Calculated properties

Task: estimate the RPBE//rev-vdW-DF2 result for atomic Co adsorbed on Co/Si-terminated CoSi(100) (remark: the same calculation in rev-vdW-DF2 missed its lab check).
Answer: formation energy with respect to Co(s) 0.96 eV

Task: estimate the optB88-vdW//rev-vdW-DF2 result for the reaction SiHCl3* → SiCl3* + H* on Rh(111) (remark: not checked against measurements).
Answer: energy change of the surface reaction, each species adsorbed on its own -1.59 eV

Q: What does DD-PBE0 on HSE06 geometries give for Al_Ga-V_Ga in GaInO4Zn (P2/m) (Ga and Zn ordered in rows, charge -2, spin 1/2, about Cs symmetry, nucleus: O with 1 Al at 1.91 Å and 3 In at 2.21 to 2.24 Å, 2.61 Å from the atom with the most spin)?
A: The isotropic hyperfine parameter a for ¹⁷O is -5.42 MHz, the uniaxial hyperfine constant b of the oxygen-17 nucleus (A∥ = a + 2b) is -7.12 MHz, the oxygen-17 quadrupole coupling constant (QCC) is -0.99 MHz and the integrated spin magnetization in the atom's Voronoi volume is 0.038 electrons.

Q: What does RPBE-D3//r2SCAN+rVV10 give for CH2 adsorption on OH- and H-covered Si(100)-2×1, one OH and one H per dimer, all OH on the same side of the row (coverage 0.85 per nm², reacted: its C on 2 Si, inserted into a surface bond, and in the surface 1 Si-Si bond opened) (remark: not checked against measurements; other products may be lower)?
A: The reactive chemisorption energy, gas-phase reference (negative = exothermic) is -4.75 eV.

Q: What does optB86b-vdW give for a 4-layer stack of WS2 in AbA BaB AcA CaC stacking (sites lettered from the bottom, anions in capitals) (remark: not checked against measurements)?
A: The a (constrained to the monolayer lattice constant a_ML) is 3.168 Å, the interlayer binding energy per interface is 25.26 meV Å⁻², the potential step (top vacuum minus bottom vacuum) is -58.0 mV and the P_2D (out of plane, positive upward) is -0.514 pC/m.

Task: estimate the HSE06//r2SCAN+rVV10 result for a rearranged model of amorphous Al2O3 with OH termination in which fluorine replaces 3.6 OH groups per square nanometer (surface unit cell of 1.11 nm²) (remark: a rebuilt layer, which a real surface needn't reach; one patch of a glass that a learned potential made).
Answer: E_v of the slab's upper half relative to E_vac -7.92 eV and lowest unoccupied state in the upper half of the slab, referenced to the vacuum level -1.86 eV

Q: What does HSE06 on r2SCAN+rVV10 geometries give for P21/c ZrO2 with 3.12% of the cations replaced by Ga and 3.12% by Ta (unstressed, disorder represented by a single Zr30GaTaO64 quasirandom cell) (remark: not checked against measurements)?
A: The E − E_Pca2_1 is -61.4 meV per formula unit.

Q: What does optB88-vdW//rev-vdW-DF2 give for the AlH(CH3)2Cl* + CoCl* → AlH(CH3)Cl* + Co(CH3)Cl* step on the (110) surface of CoAl with mixed Al/Co termination (remark: this method puts whole depositions too far uphill; the program warned about an electronic state)?
A: The energy change of the surface reaction, each species adsorbed on its own is -0.21 eV.